r²SCAN predicts that monoclinic niobium copper boride Nb<sub>2</sub>Cu<sub>2</sub>B (Cm, #8) has a heat of formation of -0.30 eV per atom.
r2SCAN+rVV10 gives monoclinic titanium gold zinc antimonide Ti<sub>2</sub>AuZnSb<sub>3</sub> (Cm, #8) a heat of formation of -0.36 eV per atom.
r2SCAN+U predicts that rhombohedral copper zinc nickel oxide Cu<sub>2</sub>ZnNiO<sub>5</sub> (R-3m, #166) has a heat of formation of -1.01 eV per atom.
r²SCAN gives orthorhombic manganese gold sulfide Mn<sub>2</sub>AuS<sub>3</sub> (Ibam, #72) a heat of formation of -0.66 eV per atom.
r²SCAN predicts that CuGaMoO5 (Pbcn) has a heat of formation of -1.76 eV per atom.
r²SCAN predicts that tetragonal lanthanum tungsten oxide La<sub>2</sub>WO<sub>5</sub> (P4/nmm, #129) has a heat of formation of -2.94 eV per atom.
r²SCAN predicts that cubic ruthenium copper silicide Ru<sub>2</sub>CuSi (Fm-3m, #225) has a heat of formation of -0.22 eV per atom.
r2SCAN+rVV10 gives monoclinic ordered Cr<sub>2</sub>Se<sub>0.5</sub>S<sub>2.5</sub> (C2, #5) a heat of formation of -0.94 eV per atom.
r²SCAN gives monoclinic zinc gallium oxide ZnGa<sub>2</sub>O<sub>2</sub> (P2<sub>1</sub>/c, #14) a heat of formation of -1.34 eV per atom.
r2SCAN+rVV10 gives orthorhombic titanium manganese gold phosphide TiMnAuP (Pmm2, #25) a heat of formation of -0.79 eV per atom.
r²SCAN gives Sc3Ir4 (I4/mmm) (no spin) a heat of formation of -0.79 eV per atom.
r2SCAN+U gives monoclinic zinc vanadium oxide ZnV<sub>3</sub>O<sub>6</sub> (Pc, #7) a heat of formation of -2.33 eV per atom.
r²SCAN gives trigonal magnesium aluminum oxide MgAl<sub>3</sub>O (P3m1, #156) (treated as non-magnetic) a heat of formation of -1.08 eV per atom.
r2SCAN+U gives NaTlRhMo2O3(PO4)3 (Pmmn) a heat of formation of -2.06 eV per atom.
r²SCAN gives rhombohedral lithium calcium osmium oxide LiCa<sub>3</sub>OsO<sub>6</sub> (R-3c, #167) a heat of formation of -2.52 eV per atom.
r2SCAN+rVV10 gives Al2SnO5 (Pnnm) a heat of formation of -2.73 eV per atom.
r²SCAN gives tetragonal rhodium palladium arsenide RhPdAs (P4/nmm, #129) a heat of formation of -0.49 eV per atom.
r²SCAN gives hexagonal niobium vanadium nitride Nb<sub>4</sub>VN<sub>5</sub> (P6<sub>3</sub>/mmc, #194) a heat of formation of -1.31 eV per atom.
r²SCAN gives monoclinic silver titanium vanadium oxide AgTiVO<sub>5</sub> (P2<sub>1</sub>/m, #11) (treated as non-magnetic) a heat of formation of -2.35 eV per atom.
r²SCAN predicts that wurtzite indium mononitride has a heat of formation of -0.10 eV per atom. In experiments on it, the formation enthalpy is -4.6 kcal/mol (wurtzite, 298 K).
r2SCAN+U gives monoclinic sodium iron chromium oxide NaFeCr<sub>2</sub>O<sub>8</sub> (C2/m, #12) a heat of formation of -1.77 eV per atom.
r2SCAN+rVV10 gives AlMoPO7 (P21/c) a heat of formation of -2.44 eV per atom.
r2SCAN+rVV10 gives trigonal thorium protactinium gold arsenide Th<sub>2</sub>PaAuAs<sub>2</sub> (P-3m1, #164) (treated as non-magnetic) a heat of formation of -1.06 eV per atom.
r2SCAN+rVV10 predicts that HBO2 (Pca21) has a heat of formation of -2.00 eV per atom. When HBO2 (phase not stated) is measured, the formation enthalpy is -794.25 kJ/mol (298.15 K).